DFT results

Calculations on PtGe₂ on top of c-BN (110) with r2SCAN with HSE06 band edges (remark: this method failed its lab check) yield a Schottky barrier height for electrons of 2.45 eV and a Schottky barrier height for holes of 3.34 eV. With r2SCAN+rVV10 with HSE06 band edges, we obtain for monolayer GaTe/graphite (remark: this method failed a lab check: a barrier's change between two contacts, against spectra) a Schottky barrier height for electrons of 1.06 eV and a Schottky barrier height for holes of 1.063 eV. With r2SCAN+rVV10 with HSE06 band edges, we obtain for Pm-3m TiRu(110) on R3m GeTe(11-20) (remark: this method failed a lab check: a barrier's change between two metals on one substrate) a Schottky barrier height for electrons of 0.46 eV. Calculations on amorphous Ta0.7Al0.3O2.2 on Si with r2SCAN with hybrid band edges (remark: a learned potential made the glass; this method failed its lab check) yield an electron barrier from Si into Ta₀.₇Al₀.₃O₂.₂ of 0.531 eV and a hole barrier from Si into Ta₀.₇Al₀.₃O₂.₂ of 4.439 eV. Calculations on Ag(111) on HfGeO4(112) (scheelite structure) with r2SCAN+rVV10 with HSE06 band edges yield a Schottky barrier height for electrons of 3.12 eV. Calculations on tetragonal InGaAs₂ (001) [zincblende (100)] contacted by CsCl-type ErMg (100) with r2SCAN+rVV10 with HSE06 band edges (remark: this method failed a lab check: a barrier's change between two metals on one substrate; 4f levels left out) yield a Schottky barrier height for electrons of 0.04 eV and a Schottky barrier height for holes of 0.52 eV. With r2SCAN+rVV10 with HSE06 band edges, we obtain for monoclinic Pb₂O₃ (102̄) contacted by tetragonal TaO₂ (110) (remark: this method failed a lab check: a barrier's change between two metals on one substrate) a Schottky barrier height for electrons of 1.15 eV and a Schottky barrier height for holes of 0.84 eV. With r2SCAN+rVV10 with HSE06 band edges, we obtain for triclinic HfZrO₄ (001) [baddeleyite (001)] contacted by fcc Cu (100) (remark: this method failed a lab check: a barrier's change between two metals on one substrate) a Schottky barrier height for electrons of 1.35 eV and a Schottky barrier height for holes of 4.02 eV.